DFT results

Calculations on Eu2SiO4(CO3) [#2] with r²SCAN shifted to the HSE06 gap yield a refractive index at long wavelengths of 1.91, an electronic permittivity of 3.63, a refractive index at 589 nm of 2.01, a birefringence at long wavelengths of 0.169, a birefringence at 589 nm of 0.239 and a Abbe number of 7.9.
With r²SCAN, we obtain for TbTl3 [Pm-3m] a nearest neighbours (Tb–Tl) of 3.34 Å.
Calculations on Sr3Mg2Au3Sn [#38] with r²SCAN yield a field gradient Vzz (Mg) of 0.75 ×10²¹ V/m², a field gradient's asymmetry (Mg) of 0.20, a quadrupole coupling size (Mg) of 3.60 MHz, a highest NQR line (Mg) of 1.07 MHz, a field gradient Vzz (Sn) of -8.55 ×10²¹ V/m² and a field gradient's asymmetry (Sn) of 0.85.
Calculations on Ba4P [#43] with r²SCAN+rVV10 yield a states at the Fermi level per eV per atom of its element (Ba 5d) of 0.24 and a states at the Fermi level per eV per atom of its element (P 3p) of 0.044.
Calculations on La3Mg4Ir4 [Immm] with r²SCAN yield an elastic constant (C44) of 27.3 GPa, an elastic constant (C55) of 22.4 GPa and an elastic constant (C66) of 47.4 GPa.
Calculations on Ca2AlGe2 [C2/m] with r²SCAN yield a resistivity times mean free path along worst axis of 201 ×10⁻¹⁶ Ω m².
Calculations on ScCu2Sn2 [#139] with r²SCAN yield a volume of 19 Å³/atom.
With r²SCAN, we obtain for SrIr3Ga4 [#123] a colour CIELAB (L*) of 80, a colour CIELAB (a*) of 1, a colour CIELAB (b*) of 1 and a colour CIELAB (C*) of 1.